Calculated properties

With hybrid DFT (HSE06), we obtain for In on Sn's site next to In on Sn's site in rutile SnO2 [P42/mnm] (charge 0, spin 1, about Cs symmetry, nucleus: In with 6 O at 2.07 to 2.23 Å, part of the defect, 2.23 Å from the atom with the most spin) (remark: the isotropic part lacks core polarization) a ¹¹⁵In hyperfine A-tensor eigenvalue with the smallest absolute value of -30.1 MHz, an intermediate-magnitude principal value of the ¹¹⁵In hyperfine tensor of -30.3 MHz and a largest-magnitude principal component of the indium-115 hyperfine interaction of -32.4 MHz.
Calculations on one impact of a neutral 25 eV Ar atom on bare (-111)-oriented monoclinic HfO₂ surface (angle of incidence 75° (normal = 0°), 1.67 Å from Hf 0.9 Å below the top and 1.94 Å from O 0.4 Å below the top, 0 K, depth below the topmost host atom, negative for positions above it) with r2SCAN molecular dynamics (remark: the total energy wasn't well conserved; one trajectory, not a mean) yield a potential energy change at 170.4 fs of 0.88 eV and a potential energy change at 211 fs of 0.93 eV.
Calculations on a W atom (bonded to O and 4 Cl, and to O of the surface) of intact adsorbed WOCl4 on Ru(0001) surface with a 1/4 ML p(2×2) oxygen adlayer in hcp hollow sites (adsorption density 0.99 nm⁻²) with PBEsol ΔSCF on r2SCAN+rVV10 geometries (remark: its lab check passed, but had no case like this; its calibration, in a metal, may not carry over; at best metastable, as a reacted form is lower; less sure for a transition metal in a compound) yield a W 4f7/2 core-level binding energy relative to EF (calibrated against one experimental peak) of 33.12 eV.
Calculations on the reaction Ta-N + HCl → Ta-Cl + H-N of one molecule with one Ta-N bond in glassy Ta₃N₅ (one Ta–N bond, d = 1.92 Å, picked to give a low TS energy, attacked Ta with CN(N) = 5, leaving N with CN(Ta) = 3, angles to the bond 104° and 141°, before the molecule approaches) with r2SCAN+rVV10 (remark: a learned potential made the glass) yield a Bader charge on the attacked Ta atom of 2.53 e and a partial charge (Bader) on the leaving N of -1.51 e.
With HSE06 on r2SCAN geometries, we obtain for an In atom (bonded to 5 O and 1 H; to 6 O without the defect; 2.01 Å from the defect) at interstitial H (charge -1; as H on metal; nearest metals Ga at 1.7 Å, In at 2.0 Å, Ga at 2.6 Å, In at 3.6 Å and Ga at 3.7 Å) in amorphous In-Ga oxide (In:Ga = 3:1) (remark: such values missed their lab check, which had only other elements; a learned potential made the glass; usually not the lowest form at this charge) a quadrupole coupling constant C_Q of ¹¹⁵In of -246 MHz.
Calculations on the band of the N-C stretch of CH3 bonded to N (mixed with the C-C stretch of CH3 bonded to C; the 2nd highest in wavenumber of 3 such; one mode per cell) at the reacting site after the step N-H* + Hf(NEtMe)4 → N-Hf(NEtMe)3* + HNEtMe on AlN(10-10) passivated with one NH₂ group on every outermost Al and one H atom on every outermost N (0.9 nm² surface cell) with r2SCAN+rVV10 (remark: noisy force constants; the product may have lower forms) yield a relative weight of the specified vibration in the band of 43 %.
Calculations on solid Cu(C14H20O2)2 (C14H20O2 has SMILES CC(C)(C)C1=CC=C(C(C)(C)C)C(=O)C1=O) (molecular crystal in the P21/c structure, primitive cell of 2 formula units) with rev-vdW-DF2 yield a mean bond length ⟨d(Cu–O)⟩ of 1.913 Å, a shortest non-bonded C...H distance between molecules of 2.75 Å, a shortest non-bonded O...H distance between molecules of 2.48 Å, a nearest H–H distance between neighbouring molecules of 2.22 Å and a shortest non-bonded Cu...C distance between molecules of 3.50 Å.
Calculations on gaseous BMe2Ph (name: dimethyl(phenyl)borane) with ωB97M-V//ωB97X-D3(BJ) (remark: not checked against measurements) yield a vertical ionisation energy (VIE) of 9.14 eV and an adiabatic ionization energy (AIE) of 8.72 eV.
Calculations on polar orthorhombic (Pca21) Hf₀.₅Zr₀.₅O₂ with Be on 3.12% of the cation sites and compensating vacancies on 1.56% of the O sites (epitaxially strained to the (001) plane of the polar phase at -2% biaxial strain, in its own lowest-energy orientation, single Zr₁₆Hf₁₅BeO₆₃ SQS) with DFT (r2SCAN) (remark: not checked against measurements) yield a smallest pseudocubic lattice constant of 4.948 Å, a second-longest pseudocubic lattice parameter of 5.156 Å and a long-axis lattice parameter of the pseudocubic cell of 5.285 Å.
With DFT (r2SCAN), we obtain for a Ga atom (bonded to 5 O; 3.75 Å from the defect) at an O vacancy with one H 2.6 Å away (charge -1; as H on metal; the missing O was bonded to 2 In and 1 Ga; the metals nearest to the vacant site are In at 1.4 Å, In at 1.9 Å, Ga at 2.2 Å, In at 3.4 Å and In at 3.4 Å) in amorphous In-Ga oxide (In:Ga = 2:1) (remark: such values missed their lab check; a learned potential made the glass; metals trap two of the electrons, and in HSE06 such forms are almost never as stable as charge +1) a C_Q (e²qQ/h) of ⁷¹Ga of 27.1 MHz and a quadrupolar asymmetry of 0.61.
Calculations on gaseous SiH3(NiPr2) (name: (diisopropylamino)silane (DIPAS)) with binary-encounter-Bethe (BEB) theory on Hartree-Fock orbitals with an ωB97M-V threshold (remark: this method missed its lab check) yield a σ_max (total electron-impact ionization) of 21.9 Å².
Calculations on Cu_Ge in Ge (q = -1, S = 1, approximately C3v symmetry, experimental lattice) with DD-PBE0 on HSE06 geometries (remark: the ground state is unsure; probably depends on the cell's size; sensitive to the k-mesh) yield an integrated spin density summed over all Cu sites of 0.25 electrons and an integrated spin density summed over all Ge sites of 1.75 electrons.